{"formula": "CoSi", "sg": "P2₁3", "xc": "r2SCAN + defect scattering theory", "remark": "not checked against measurements; only the initial slope, as a whole at.% may add far less", "vacancy resistivity per at.% of Si in excess of stoichiometry, dilute limit, for vacant Co sites [μΩ-cm]": 286}
{"formula": "ScSi", "sg": "Cmcm", "xc": "RPBE + defect scattering theory", "remark": "not checked against measurements; this defect holds the excess only above a site fraction of about 5e-10 at 400 °C", "residual resistivity per at.% excess Si (dilute limit, off-center Si on the Sc site as the compensating defect) [μΩ-cm]": 40.5}
{"formula": "RhSi", "sg": "Pnma", "xc": "r2SCAN + defect scattering theory", "remark": "not checked against measurements; this defect holds the excess only below a site fraction of about 4e-11 at 400 °C; only the initial slope, as a whole at.% may add far less", "vacancy resistivity per at.% of Si in excess of stoichiometry, dilute limit, for vacant Rh sites [μΩ-cm]": 176}